## monoclinic ZrO2 [P21/c], Ca on Zr's site next to Cl on O's site, charge 0, spin 1/2, on the O site with 3 Zr at a mean 2.09 Å, about C1 symmetry, nucleus: Zr with 7 O at 2.07 to 2.29 Å and 1 Cl at 2.87 Å, 2.13 Å from the atom with the most spin
r2SCAN on HSE06 geometries results
remark: this charge is never the stable one; the isotropic part is numerically unsure by about 3 MHz; the isotropic part lacks core polarization; in a test radical the isotropic part was over 25% off the all-electron value
isotropic component of the ⁹¹Zr hyperfine tensor: 6.70 MHz